DFT results

r²SCAN predicts that BaGe2P2 [P4_2mc] has a magnetic moment per atom of 0.00 μB/atom. r2SCAN+U gives Gd3TiO6 [P1] (remark: the magnetic order is undecided) a magnetic moment per atom of 0.67 μB/atom. r2SCAN+rVV10 gives AlSnTaO6 [P312] a magnetic moment per atom of 0.00 μB/atom. r²SCAN gives CoTiN2 [P3m1] a magnetic moment per atom of 0.00 μB/atom.